DFT results

HSE gives orthorhombic CdP<sub>2</sub> a calculated widest gap near the Fermi level of 2.112 eV and a calculated gap between filled and empty levels of 2.112 eV. Experimentally, CdP2 (phase not stated) has a band gap of 2.02 eV.
r²SCAN gives a substitutional Sb impurity in face-centered cubic Pt (1 in 27) a density of states within about 0.4 eV of the Fermi level of 1.302 states/eV per atom.
r2SCAN+SOC predicts that Ti substituting for Mo in TaMoAs<sub>2</sub> (space group P-3m1, #164) (1 in 9) has a density of states within about 0.4 eV of the Fermi level of 0.423 states/eV per atom.
HSE gives Ni substituting for Au in Pd2Au3In3 (space group P31m) (1 in 9) a density of states within about 0.4 eV of the Fermi level of 0.218 states/eV per atom.
HSE predicts that the (010) surface of Ti3Pt2PdZn2Al (space group Amm2) (19.3 Å film) has a calculated band gap of 0.0 eV.
HSE gives Cu substituting for Cd (site 1 of 3) in ordered Mg<sub>0.4</sub>Cd<sub>0.6</sub>S<sub>0.2</sub>Te<sub>0.8</sub> (space group Cm, #8) (1 in 9) a calculated widest gap near the Fermi level of 1.710 eV and a calculated gap between filled and empty levels of 0.000 eV.
r²SCAN gives ordered Mg<sub>0.5</sub>Hg<sub>0.5</sub>O (space group C2/c, #15) a volume of 13 Å³ per atom.
GGA-PBEsol gives a slab cut parallel to the (10-10) plane of Zr<sub>3</sub>O (about 8 Å thick, with C for the outermost O) a calculated band gap of 0.0 eV.
LDA gives a 2D form of hexagonal BN (5 layers) an ionization potential of 6.1 eV.
GGA-PBEsol predicts that MnCoO<sub>4</sub>(1 1 0) (space group Imma, #74) (6.0 Å film) (remark: doubtful) has a density of states within about 0.2 eV of the Fermi level of 0.449 states/eV per atom, a spin polarisation near the Fermi level of 68.78 % and a largest spin moment on one atom of 2.390 μB.
mBEEF predicts that Mo substituting for W in Nb<sub>6</sub>WRh (space group Pm-3, #200) (1 in 4) has a density of states within about 0.4 eV of the Fermi level of 0.965 states/eV per atom.
GGA-PBEsol predicts that Br substituting for Se (4-fold site) in CaCr<sub>2</sub>Se<sub>4</sub> (space group P2/m, #10) (1 in 16) (remark: doubtful: the moment doesn't fit the electron count, so bands are partly filled on this k-mesh) has a net spin moment of the cell of 24.28 μB and a largest spin moment on one atom of 3.014 μB.